Within r²SCAN+rVV10, a surface Pt atom (bonded to 9 Pt, and to C of the adsorbate; 0.2 Å above the adsorbate-free surface's top heavy atom) beside the adsorbed product of the step AlMe2(OiPr) → AlMe(OiPr)* + Me* on bare Pt(111) (coverage 0.94 per nm²) (remark: the program warned about the relaxation's electronic state; the product may have lower forms) is found to have a smallest bond length d(Pt–Pt) of 2.75 angstrom, a maximum Pt–Pt bond length of 2.92 angstrom and a substrate–adsorbate bond distance d(Pt–C) of 2.06 angstrom.
Within r²SCAN+rVV10, the removal of one surface atom as Ge(g) on Ge(111) surface with each top-layer Ge bonded to one H, after 0.8 O/nm² are adsorbed (surface area of 1.25 nm² per cell) (remark: not checked against measurements; an upper bound) is found to have an energy of removal at the most favourable site found, using surface ligands where any are needed of 6.00 eV.
The reaction O(surface) + H2S(g) → S(surface) + H2O(g) on initially bare monoclinic WO3(001), after replacing 5.5 O per nm² by S (1.08 nm² cell) was studied in r²SCAN+rVV10 (remark: not checked against measurements), where its mean ΔE_rxn from zero up to this coverage equals 0.28 eV and its average ΔE of reaction over the coverage range from 3.7 per nm² to the present coverage equals 0.61 eV.
Within r²SCAN on r²SCAN+rVV10 geometries, an O atom (in C11H10Co2O5; bonded to C, and to Ti of the surface; O-C 1.19 Å, O-surface Ti 2.28 Å; one of 3 alike) of the adsorbed product of the step CCTBA → CO* + C11H10Co2O5* (CCTBA dissociates at its Co-C bond) on clean TiN(100) (θ = 0.86 nm⁻²) (remark: the product may have lower forms) is found to have a ground-state q_Bader(O) of -1.26 e, a final-state partial charge on O from Bader analysis, including the charge of the core hole of -0.78 e, an adsorbate's uptake of Bader electrons in response to core ionisation (overstates the charge transfer) of 0.59 and a spread of the O 1s initial-state shifts across like atoms (highest minus lowest) of 0.23 eV.
Within r²SCAN, a scandium atom occupying an aluminum lattice site next to an aluminum vacancy defect in w-AlN (total magnetization (μB): 1 for q = -2, 0 for q = -3, metastable minimum for q = -2) (remark: such energies were too low in their lab check) is found to have a vertical emission energy for radiative electron capture at charge state -2 of 1.92 eV, a vertical photoionisation energy for electron release from charge state -3 of 3.16 eV, a photon energy of vertical emission on hole capture at charge -3, if radiative of 1.74 eV and a vertical photoionisation energy for hole release from charge state -2 of 2.99 eV.
A Ge atom (bonded to 3 Si at 2.40 to 2.55 Å; 2.1 Å from the defect's centre; 7.7 Å into the Si0.5Ge0.5 from the other interface) at a Si vacancy (charge 0; 7.7 Å into the Si0.5Ge0.5 from the interface) in a stack of pseudomorphic Si0.5Ge0.5/Si(001) was studied in r²SCAN ΔSCF on HSE06 geometries (remark: atoms' shifts narrowly missed their lab check; one small model of the interface), where its ΔBE(Ge 2p) vs. the interior average of defect-free Si0.5Ge0.5 equals -0.20 eV.
Within r²SCAN, a nickel atom occupying a hafnium lattice site in hafnon (HfO4Si) (lowest formation energy configuration for each q) (remark: the supercell may bias an open shell's anisotropy; not checked against measurements) is found to have a dE_f/dε_∥ ((001) biaxial strain, tension positive, charge state -2, E_F = E_VBM) of 37 meV/%, a lowest slope of formation energy vs. tensile strain among defect orientations, uniaxial stress along [100], charge -2, Fermi level at the valence band maximum of 17 meV/% and a formation energy change per unit tensile strain under [100] uniaxial stress, highest value over orientations, q = -2, E_F at the valence band maximum of 18 meV/%.
Within PBEsol on r²SCAN geometries, rhenium interstitial migration in Mo2N (No. 141) (remark: not checked against measurements; the host's order may not be its lowest; the perfect host can distort, which makes this less sure; a lower, disordered structure isn't counted) is found to have a migration energy for three-dimensional diffusion of 0.48 eV and a dissolution energy of Re at the rate-limiting saddle point (reference: bulk rhenium) of 7.55 eV.
Within HSE, V_In near the In0.5Ga0.5As/InP(001) interface, with the In0.5Ga0.5As pseudomorphic (8.1 Å deep in In0.5Ga0.5As, measured from interface 1, 4-fold coordinated by As) (remark: one site in one model; this method missed its lab check) is found to have a Hubbard U of the defect level, U_eff, with q = -2 as the middle charge state of 0.24 eV.
Within LAK on r²SCAN geometries, an O atom (bonded to 1 In and 2 Ga; to 2 In and 1 Ga without the defect; 3.62 Å from the defect) at an O vacancy with one H 2.2 Å away (charge -1; as H on metal; the missing O was bonded to 2 In and 1 Zn; the metals nearest to the vacant site are In at 1.6 Å, Zn at 1.7 Å, In at 2.4 Å, Ga at 3.3 Å and In at 3.5 Å) in non-crystalline In–Ga–Zn oxide with [In]:[Ga]:[Zn] = 3:1:1 (remark: such values missed their lab check; a learned potential made the glass; it may ionize in a larger cell; metals trap two of the electrons, and in HSE06 such forms are almost never as stable as charge +1) is found to have an oxygen-17 quadrupolar coupling C_Q of 3.08 MHz.
A molybdenum atom occupying an aluminum lattice site in corundum (Al2O3) (overall spin moment 2 μB when the defect charge is +1, 3 μB when it is 0) was studied in DD-r²SCAN (remark: such values missed their lab check), where its Franck–Condon shift d_FC in charge state +1, from the geometry of charge state 0 equals 1.15 eV, its mean number of phonons emitted (Huang–Rhys factor) on relaxing in charge state +1 from the charge 0 geometry equals 12, its effective vibrational energy ħΩ of the charge +1 state along the +1/0 configuration coordinate equals 88 meV, its Franck–Condon shift d_FC in charge state 0, from the geometry of charge state +1 equals 1.18 eV, its mean number of phonons emitted (Huang–Rhys factor) on relaxing in charge state 0 from the charge +1 geometry equals 13 and its effective vibrational energy ħΩ of the charge 0 state along the +1/0 configuration coordinate equals 87 meV.
Within PBEsol (partly with r²SCAN force constants) + T-matrix and Boltzmann transport, a gallium atom occupying a carbon lattice site in 4H-CSi (polytype 4H, hexagonal C lattice position, uncharged, 1 unpaired e⁻, defects at 1E20/cm³, mean over directions) (remark: the same calculation in r2SCAN missed its lab check; leaves out scattering by the defect's spin or reorientation; rough, as its electronic state depends on the k-points; sensitive to a small gap between the defect's levels) is found to have a LTC at room temperature with a 20 nm boundary MFP of 21.4 W/m-K, a LTC at room temperature with a 100 nm boundary MFP of 39.6 W/m-K and a LTC at room temperature with a 1000 nm boundary MFP of 60.9 W/m-K.
Within r²SCAN with half a core hole, an O atom (neighbours Ga at 1.86 Å (which has 4 O), In at 2.16 Å (5 O), In at 2.46 Å (6 O); 2.06 Å from the defect) at an O vacancy (charge +2; the missing O was bonded to 2 In and 1 Ga; nearest metals Ga at 2.1 Å, In at 2.4 Å, In at 2.4 Å, In at 3.5 Å and Ga at 3.7 Å) in non-crystalline In–Ga–Zn oxide with [In]:[Ga]:[Zn] = 3:2:1 (1 eV broadening, energies calibrated against the measured ZnO peak) (remark: such values missed their lab check; a learned potential made the glass) is found to have an O K-edge absorption onset at a cross section of 0.25 Mb of 531.03 eV, a spectral centroid E_c of the oxygen K-edge absorption in the range 528 to 548 eV of 538.32 eV and a X-ray energy at which the O K-edge absorption has its only peak of 533.5 eV.
Si on Al's site next to interstitial H in rhombohedral LaAlO3 (R-3c) (charge 0, C1 symmetry, local vibrational mode: the 2nd highest of 3) was studied in r²SCAN (remark: may depend on the cell's size and k-points), where its H→D isotope shift of the defect's harmonic vibrational frequency equals -376.3 cm⁻¹, its H/D wavenumber ratio in the harmonic approximation on deuteration of the defect equals 1.379 and its ¹⁶O → ¹⁸O isotope shift of the harmonic frequency for an O atom 1.99 Å from the defect H atom equals -2.5 cm⁻¹.
Within PBEsol ΔSCF on r²SCAN+rVV10 geometries, an F atom (bonded to Mo; F-Mo 1.84 Å; one of 2 alike) of intact adsorbed MoF6 on hydroxylated anatase TiO2(001), with 4.7 terminal OH per nm² (coverage 0.78 per nm²) (remark: not checked against measurements; the real surface's full reconstruction is left out; at best metastable, as a reacted form is lower; less sure, as electrons probably drifted into a level that the hole pulls down) is found to have a F 1s binding energy shift relative to F bonded to Mo in gas-phase MoF6 of -2.69 eV.
tantalum atom replacing sulfur in a free-standing 2H-MoS2 monolayer was studied in HSE (remark: such sites, shapes and spins missed their lab check), where its total spin magnetization for charge state +1 equals 0.0 μ_B, its distance from Ta to the nearest Mo atom, charge state q = +1 equals 2.54 angstrom, its q_Bader(Ta), charge state +1 equals 1.13 e, its total spin magnetization for charge state 0 equals 1 μ_B, its distance from Ta to the nearest Mo atom, charge state q = 0 equals 2.59 angstrom and its q_Bader(Ta), charge state 0 equals 1.02 e.
an O vacancy holding one H in amorphous In-W oxide (In:W = 5:1) (mean over 4 sites with 4 In around the site) was studied in HSE (remark: a learned potential made the glass; not checked against measurements; leaves out levels buried in the valence band; some of its traps are shallow in r2SCAN, and may ionise in a larger cell), where its filled Kohn-Sham defect level relative to the conduction band minimum, charge -1 equals -1.41 eV.
Within r²SCAN, an indium atom occupying a hafnium lattice site next to a tantalum atom occupying a hafnium lattice site in baddeleyite-type HfO2 (q = 0) (remark: such values missed their lab check, which had only other elements) is found to have a Hf 4f XPS binding energy shift from the pristine host (initial-state approximation, one atom 4.4 Å away from the defect center) of -0.05 eV and a Hf 4f XPS binding energy shift from the pristine host (initial-state approximation, one atom 4.5 Å away from the defect center) of 0.09 eV.
the (010) 180° domain wall in orthorhombic Pca21 ZrO2 (tetragonal pattern retained, polar layers in registry, -2% biaxial strain perpendicular to the polar axis) was studied in LDA on r²SCAN+rVV10 geometries (remark: not checked against measurements; may be far too low, as this method favours a form midway through the step), where its E_m of the whole wall for one step, with O retained in its cation tetrahedron equals 12.4 mJ/m².
Within harmonic transition-state theory on rev-vdW-DF2, the dissociation of adsorbed MoO2Cl2 into adsorbed MoO2Cl and Cl on CH3-precovered Mo(110) (3.6 CH3 per nm²) (in-plane cell area 1.12 nm²) (remark: this method missed its lab check on clean surfaces' barriers; may be too fast, as any rise to the separated fragments isn't counted) is found to have a log10 of the forward rate constant in s⁻¹ at 200 °C of 7.2, a log10 of the forward rate constant in s⁻¹ at 300 °C of 8.1 and a log10 of the forward rate constant in s⁻¹ at 400 °C of 8.7.
the reaction Ni(CH2CHCH2)(Cp)* → Ni(CH2CHCH2)* + (Cp)* on Ni/Si-terminated NiSi(111) precovered with 5.2 Cl per nm² (in-plane cell area 1.16 nm²) was studied in harmonic transition-state theory on RPBE//rev-vdW-DF2 (remark: the saddle has no imaginary mode on a rigid slab; the layer rearranges into a higher form than its reference, and a lower one may exist; the search may have missed a lower arrangement of the layer; DFT didn't follow the whole path; may be too fast, as any rise to the separated fragments isn't counted; the reactant is unbound in this method, so this means little), where its log10 of the forward rate constant in s⁻¹ at 200 °C equals -8.6, its log10 of the forward rate constant in s⁻¹ at 300 °C equals -5.2 and its log10 of the forward rate constant in s⁻¹ at 400 °C equals -2.9.
Within harmonic transition-state theory on optB88-vdW//rev-vdW-DF2, the reaction dmap* → CH3CHCH2N(CH3)CH3* + O* on Al/Cu-terminated θ-CuAl2(101) (dmap: 1-dimethylamino-2-propoxide) (remark: the same calculation in rev-vdW-DF2 missed its lab check on barriers; the barrier may be too low, as DFT didn't follow the whole path) is found to have a log10 of the forward rate constant in s⁻¹ at 200 °C of 2.5, a log10 of the forward rate constant in s⁻¹ at 300 °C of 4.3, a log10 of the forward rate constant in s⁻¹ at 400 °C of 5.7 and a log10 k_b (s⁻¹ per site, unit coverages) at 300 °C of -3.2.
Within r²SCAN with HSE06 band edges, Pt on Al's site in ScAl7N8 (Cm) (an ordered alloy, on the 2a site with 4 N neighbours at a mean 1.91 Å) (remark: spin-orbit coupling matters here, and is left out; less sure for a partly filled d or f shell; the host's gap may be too narrow) is found to have an E(-/2-) - E_VBM of 3.39 eV and an E_CBM - E(-/2-) of 1.96 eV.
Within r²SCAN+rVV10 with HSE06 band edges, tungsten in an interstitial position in ordered GeSe0.75S0.25 (No. 2) (ordered phase of the alloy, optimal growth conditions for incorporation, W chemical potential -1.54 eV relative to its elemental reference) (remark: a lower state may be missing; not checked against measurements) is found to have a formation energy at the VBM for charge state -2 of 6.79 eV, a formation energy at the VBM for charge state -3 of 8.09 eV, a formation energy at the VBM for charge state -4 of 9.48 eV and a defect formation energy E^f for a mid-gap Fermi level of 4.77 eV.